Simulation summary

GGA-PBEsol gives AgCuBeGeS4 (space group I-4) (with the lattice vectors of BeCuAgGeSe4) a wavenumber of the lowest-lying optical phonon at the Brillouin zone centre (negative if imaginary) of 62.13 cm-1. GGA-PBEsol predicts that SnNi2In (space group P4/mmm) has a computed VBM–CBM gap of 0.00 eV. mBJ predicts that Al3GaPAs3 (space group Pm) has a computed E_g (direct) of 2.145 eV. PET-OMat-S (machine-learned potential) predicts that Hf2VAu (space group P4/mmm) has an incompressibility of 126 GPa. r2SCAN+rVV10 gives Sn2ZrSSe5 (space group P3m1) (with the lattice vectors of TiSn2SSe5) a nearest-neighbor distance averaged over all atoms of 2.659 Å and an average of the 6 shortest interatomic distances from the Zr site of 2.675 Å. MACE-MPA-0 (machine-learned potential) gives GeS2 (space group I-42d) (-2.4% uniaxial strain along [110]) a wavenumber of the lowest-lying optical phonon at the Brillouin zone centre (negative if imaginary) of 81.42 cm-1. MACE-MPA-0 (machine-learned potential) gives Bi3Ba2 (space group Immm) (+1% (001) biaxial strain) (remark: without LO-TO splitting) a highest Γ-point phonon frequency of 93 cm-1. r²SCAN gives Mg2Sr3BaP4 (space group Cm) a formation energy from the elements of -1.21 eV/atom. HSE03 gives Ni4MnSc (space group F-43m) a magnetization M of 0.98 Bohr magnetons per atom. LDA predicts that PdMoTa2 (space group Fm-3m) has an average volume per atom of 16.0 Å3/atom. r²SCAN gives Zn2CdMgS4 (space group Cm) (+0.8% (001) biaxial strain) a d_max from Cd to its first coordination shell of 2.540 Å and an out-of-plane strain ε_⊥ for the (001) orientation of -0.892 %. GGA-PBEsol predicts that YbBaB2O6 (space group R-3) has an elastic modulus C44 of 25.51 GPa, a Poisson's ratio from the Hill-averaged bulk and shear moduli of 0.340, a v_L (polycrystal) of 4.710 km/s, a speed of sound (shear waves, polycrystal) of 2.319 km/s and a Debye temperature derived from elastic moduli of 323.8 K. SevenNet-l3i5 (machine-learned potential) predicts that GaZnCsF6 (space group P312) has a wavenumber of the lowest-lying optical phonon at the Brillouin zone centre (negative if imaginary) of 55.48 cm-1. HSE03+SOC gives InAlF4 (space group C2/c) a conduction-band effective mass of 0.72 m_0. LDA gives NiRuSc2 (space group Fm-3m) a formation energy from the elements of -0.58 eV/atom. HSE06 predicts that MnCrNb2 (space group Fm-3m) (under uniaxial strain of +2% in the [001] direction, other dimensions fixed) has an average DOS within approximately ±0.2 eV of the Fermi level of 0.709 states/eV per atom, an average electron speed at the Fermi level of 4.764 10⁵ m/s, an elastic strain energy of 7.303 meV per atom and a uniaxial stress σ (positive in tension) of 8.224 GPa. PET-MAD-S 1.6 (machine-learned potential) predicts that Ga2ZnCu2Mg (space group P-3m1) has a shear modulus (VRH average) of 16.85 GPa, a VRH Young's modulus of 47.11 GPa, an elastic modulus C11 of 160.2 GPa, an elastic modulus C12 of 90.40 GPa, an elastic modulus C13 of 50.49 GPa and an elastic modulus C33 of 73.65 GPa. PET-OMat-S (machine-learned potential) predicts that MnBi2 (space group Pnnm) (remark: not the ground state) has a formation energy from the elements of 0.23 eV/atom. r²SCAN gives In4BP5 (space group R3m) (with the lattice vectors of Ga4BP5) a computed VBM–CBM gap of 0.00 eV. r²SCAN gives SnAuCo (space group I4/mmm) an average DOS within approximately ±0.2 eV of the Fermi level of 0.680 states/eV per atom. PET-MAD-S 1.6 (machine-learned potential) gives GaLiSe2 (space group I-42d) a formation energy from the elements of -1.06 eV/atom. HSE06 predicts that Ti2Ni2Pd (space group C2/m) (remark: doubtful: it includes the strain energy of another functional's geometry) has a formation energy from the elements of -0.41 eV/atom. HISS predicts that Ti4CN3 (space group Pmmm) (with the lattice vectors of Zr4CN3) has an average DOS within approximately ±0.2 eV of the Fermi level of 0.372 states/eV per atom. LDA predicts that CuAlGe (space group F-43m) has an elastic modulus C44 of 15.78 GPa, a Poisson's ratio from the Hill-averaged bulk and shear moduli of 0.450, a v_L (polycrystal) of 4.453 km/s, a speed of sound (shear waves, polycrystal) of 1.344 km/s and a Debye temperature derived from elastic moduli of 181.0 K.